| Formula | Case | Method | Remark | Number of electrons donated by the defect to the bottom electrode's own atoms (Bader analysis) | Electrons transferred from defect to top-electrode atoms (Bader) | Moved-O Bader charge [e] | Depth of the moved O beyond the electrode's interfacial metal plane [angstrom] |
|---|---|---|---|---|---|---|---|
| a shorted capacitor of polar (Pca21) ZrO2 (001) between RhAl(110) electrodes | 8 cation planes thick, CsCl-type RhAl strained to fit the film, abrupt single-domain model, polarization counted from cubic fluorite, polarized from bottom to top, with one O moved from the film's outermost layer into the electrode at the bottom interface, one per 80 Å², neutral cell | r2SCAN+rVV10 | not checked against measurements; the moved atom left the layer that it was put in | -0.45 | 0.09 | -1.56 | 0.35 |